First-principles data

r2SCAN+rVV10 on rescaled PBEsol geometries gives the solute element Mn at the (100)-oriented free surface of Cu in #225 ((9 -1 1) vicinal without reconstruction, 11.4 Å wide terraces separated by steps running along [011], Mn–Mn spacing 7.6 Å parallel to the steps) (remark: not checked against measurements; a single point with large forces left, so relaxing it would change the energy) an E_terrace − E_step (total energies at the most stable site of each kind, positive if the step is preferred) of -0.06 eV, a change in step energy per unit length on moving Mn from the terrace to the step of 8 meV/Å, a log₁₀(θ_step/θ_terrace) for the most favorable step and terrace sites in the dilute Boltzmann limit at 25 °C of -1.0, a log₁₀(θ_step/θ_terrace) for the most favorable step and terrace sites in the dilute Boltzmann limit at 200 °C of -0.6 and a log₁₀(θ_step/θ_terrace) for the most favorable step and terrace sites in the dilute Boltzmann limit at 400 °C of -0.4. r2SCAN+rVV10 on rescaled PBEsol geometries gives atomic Cl_ads on the (0001) face of Ru in #194 ((01-19) vicinal, no reconstruction, terraces averaging 10.5 Å in width separated by alternating A- and B-type steps, for the close-packed A-step with a square microfacet, coverage of one Cl per 8.1 Å of step) (remark: not checked against measurements) an E_terrace − E_step (total energies at the most stable site of each kind, positive if the step is preferred) of 0.28 eV, a change in step energy per unit length on moving Cl from the terrace to the step of -35 meV/Å, a log₁₀(θ_step/θ_terrace) for the most favorable step and terrace sites in the dilute Boltzmann limit at 25 °C of 4.8, a log₁₀(θ_step/θ_terrace) for the most favorable step and terrace sites in the dilute Boltzmann limit at 200 °C of 3.0 and a log₁₀(θ_step/θ_terrace) for the most favorable step and terrace sites in the dilute Boltzmann limit at 400 °C of 2.1.